First-principles data

compound  system  functional  remark  result
aqueous ring-opening hydrolysis of Si(NH2)2NH(SiH2NH)3 (a cluster representing silicon nitride) via H3PO4-assisted Si–N cleavage at Si(NH2)2-NH  3 extra explicit H2O, [etchant] = 1 M, associative pathway  LC-ωPBE-D3(BJ)/SMD//B3LYP-D4  this method missed its lab check  Gibbs energy of the seventh transition state relative to the separated reactants, H transfer, 25 °C -32.2 kJ/mol; ΔG(INT7) vs. separated reactants (adduct, 25 °C) -33.7 kJ/mol; Gibbs energy of the eighth transition state relative to the separated reactants (Si-N breaks, 25 °C) -12.8 kJ/mol; free energy of the product complex with respect to the isolated reactants at 25 °C -84.9 kJ/mol
rupture of the Si–N linkage of Si(NH2)2(OH)-N(SiH3)2, a molecular model of silicon nitride, by HF together with H3PO4 in aqueous medium  3 extra explicit H2O, [preassociated etchant] = 1 M, associative mechanism  r2SCAN-D4/SMD//B3LYP-D4  this method missed its lab check  Gibbs free energy of TS7 relative to separated reactants (Si–N cleavage, 25 °C) -56.9 kJ/mol; free energy of the product complex with respect to the isolated reactants at 25 °C -113.8 kJ/mol